Computed values

Compound & Case & Method & Remark & Result \\
\hline
amorphous InGaZnO4 of low density (4.75 g/cm³) & O atom (neighbours Zn at 1.94 Å (which has 4 O), Zn at 1.94 Å (4 O), Zn at 1.98 Å (4 O), Zn at 2.05 Å (4 O)), defect-free, quenched sample 4, 1 eV broadening, energy scale calibrated to ZnO's measured peak & r²SCAN with a full core hole & not checked against measurements; a learned potential made the glass & cross section at the 1st of 3 maxima in the O K-edge NEXAFS spectrum 1.01 Mb; O K-edge XAS intensity at the top of peak 2 of 3 (as a cross section) 0.91 Mb; O K-edge XANES peak cross-section (peak 3 of 3) 0.44 Mb \\
In-Ga-Zn oxide (amorphous, 2:3:1 metal atomic ratio) & O atom (neighbours Ga at 1.83 Å (which has 4 O), Ga at 1.87 Å (5 O), In at 2.06 Å (6 O)), undefected host, quenched structure no. 3, broadening width 1 eV, energies corrected to reproduce the experimental peak in ZnO & r²SCAN with a full core hole & not checked against measurements; a learned potential made the glass & cross section at the 1st of 4 maxima in the O K-edge NEXAFS spectrum 1.01 Mb; O K-edge XAS intensity at the top of peak 2 of 4 (as a cross section) 0.93 Mb; O K-edge XANES peak cross-section (peak 3 of 4) 0.73 Mb; O K-edge NEXAFS peak height (absolute cross section, 4th of 4 peaks) 0.39 Mb \\
amorphous indium zinc oxide with an atomic In:Zn ratio of 1:2 & O atom (neighbours Zn at 2.05 Å (which has 4 O), In at 2.19 Å (5 O), In at 2.22 Å (6 O), In at 2.30 Å (5 O), Zn at 2.33 Å (5 O)), undefected host, quenched structure no. 1, broadening width 1 eV, energies corrected to reproduce the experimental peak in ZnO & r²SCAN with half a core hole & not checked against measurements; a learned potential made the glass & cross section at the 1st of 3 maxima in the O K-edge NEXAFS spectrum 1.28 Mb; O K-edge XAS intensity at the top of peak 2 of 3 (as a cross section) 0.80 Mb; O K-edge XANES peak cross-section (peak 3 of 3) 0.75 Mb \\
amorphous indium gallium oxide with an atomic In:Ga ratio of 1:5 & O atom (neighbours Ga at 1.85 Å (which has 4 O), Ga at 1.96 Å (5 O), In at 2.13 Å (5 O)), undefected host, quenched structure no. 2, broadening width 1 eV, energies corrected to reproduce the experimental peak in ZnO & LAK with a full core hole on r²SCAN geometries & not checked against measurements; a learned potential made the glass & cross section at the 1st of 3 maxima in the O K-edge NEXAFS spectrum 1.37 Mb; O K-edge XAS intensity at the top of peak 2 of 3 (as a cross section) 0.66 Mb; O K-edge XANES peak cross-section (peak 3 of 3) 0.70 Mb \\